DFT results

BeTe [F4̄3m] (sheared along [112̄] on (111), cell otherwise free to relax) was studied in r²SCAN, where its G (small strain) equals 36 GPa. Ni [Fm3̄m] (sheared along [11̄0] on (111), cell otherwise free to relax) was studied in PBEsol, where its G (small strain) equals 84 GPa.